Simulation summary

At the r²SCAN+rVV10 level, CsFeAlH6 [P-3m1, no. 164] shows a density of 2.42 g/cm³, an energy above competing phases of 33 meV/atom and a cohesive energy of 2.80 eV/atom.
According to HSE06+D3, cinnabar CdTe [P3121, no. 152] has a net moment of 0.00 μB/atom.